{"formula": "RuRhCo2", "sg": "P3m1", "case": "-1.5% biaxial strain in the (0001) plane", "xc": "GGA-PBEsol", "total magnetic moment per atom [Bohr magnetons per atom]": 0.74}
{"formula": "Na3CrB2O6", "sg": "P21/c", "xc": "r²SCAN", "total magnetic moment per atom [Bohr magnetons per atom]": 0.25}
{"formula": "cubic double perovskite Sr2CrMoO6", "xc": "LDA+U", "remark": "doubtful", "total magnetic moment per atom [Bohr magnetons per atom]": 0.20}
{"formula": "cubic perovskite potassium cobalt fluoride", "xc": "GGA-PBE", "remark": "not the ground state", "total magnetic moment per atom [Bohr magnetons per atom]": 0.60}
{"formula": "half-Heusler MnPtSb", "xc": "revPBE", "total magnetic moment per atom [Bohr magnetons per atom]": 1.35, "experiment": "saturation moment per atom = 1.38 μB (C1b, 0 K, slowly cooled from 850 C, ordered)"}
{"formula": "Rb2MnTe2", "sg": "Ibam", "xc": "GGA-PBEsol", "total magnetic moment per atom [Bohr magnetons per atom]": 1.00}
{"formula": "Mn2FePt9", "sg": "P4/mmm", "xc": "LDA", "total magnetic moment per atom [Bohr magnetons per atom]": 1.07}
{"formula": "SnMoO4", "sg": "Cmmm", "case": "+1.5% (001) biaxial strain", "xc": "GGA-PBE", "total magnetic moment per atom [Bohr magnetons per atom]": 0.32}
{"formula": "RuCo3Si4", "sg": "R3", "case": "-2% biaxial strain in the (0001) plane", "xc": "GGA-PBEsol", "total magnetic moment per atom [Bohr magnetons per atom]": 0.11}
{"formula": "Co4GeBi", "sg": "P-6m2", "xc": "GGA-PBE", "remark": "doubtful", "total magnetic moment per atom [Bohr magnetons per atom]": 0.41}
{"formula": "ZnMnTe2", "sg": "Pmmm", "case": "fixed CdMnTe2 cell", "xc": "GGA-PBE", "total magnetic moment per atom [Bohr magnetons per atom]": 0.00}
{"formula": "T′-neodymium cuprate", "sg": "I4/mmm", "xc": "GGA-PBE", "total magnetic moment per atom [Bohr magnetons per atom]": 0.81}
{"formula": "MnFeCo6", "sg": "P4/mmm", "xc": "GGA-PBEsol", "remark": "doubtful", "total magnetic moment per atom [Bohr magnetons per atom]": 1.12}
{"formula": "RuCo3GeSi3", "sg": "R3", "case": "+1.5% (0001) biaxial strain", "xc": "GGA-PBEsol", "total magnetic moment per atom [Bohr magnetons per atom]": 0.11}
{"formula": "Cr3Si4As2", "sg": "C222", "xc": "GGA-PBEsol", "total magnetic moment per atom [Bohr magnetons per atom]": 0.16}
{"formula": "MnSnSe3", "sg": "R3", "case": "spins ferromagnetic", "xc": "r²SCAN", "total magnetic moment per atom [Bohr magnetons per atom]": 0.77}
{"formula": "MnP", "sg": "P63/mmc", "case": "on the lattice of MnAs", "xc": "GGA-PBE", "total magnetic moment per atom [Bohr magnetons per atom]": 1.36, "experiment": "unstrained MnP (Pnma): saturation moment per atom = 0.65 μB (single crystal, 0 K)"}
{"formula": "B2 CoTi", "sg": "Pm-3m", "xc": "GGA-PBEsol", "remark": "doubtful: the run may have ended in a false, metastable or unconverged electronic or spin state", "total magnetic moment per atom [Bohr magnetons per atom]": 0.00}
{"formula": "EuSe", "sg": "Fm-3m", "xc": "LDA", "total magnetic moment per atom [Bohr magnetons per atom]": 3.46, "experiment": "saturation moment per atom = 3.38 μB"}
{"formula": "manganese phosphorus trisulfide (MnPS3)", "case": "two-dimensional (2D) nanosheet", "xc": "LDA (VWN)", "total magnetic moment per atom [Bohr magnetons per atom]": 0.39}
{"formula": "MnFePd3Ni3", "sg": "Amm2", "xc": "PW91", "total magnetic moment per atom [Bohr magnetons per atom]": 1.18}
{"formula": "RbGdSiSe4", "sg": "P212121", "xc": "PBE+U", "total magnetic moment per atom [Bohr magnetons per atom]": 1.00}
{"formula": "NbWV2S8", "sg": "P-6m2", "case": "AFM, alternating (0001) planes", "xc": "rSCAN", "total magnetic moment per atom [Bohr magnetons per atom]": 0.00}
{"formula": "GdGa3O6", "sg": "C2/m", "xc": "GGA-PBE", "total magnetic moment per atom [Bohr magnetons per atom]": 0.70}